According to DFT (PBEsol), a sheet of MoW2Se3Te3 (remark: doubtful: the cell and its end members may not have kept one structure) has an energy of mixing from WSeTe and MoSeTe as such sheets of -1.559 meV/atom.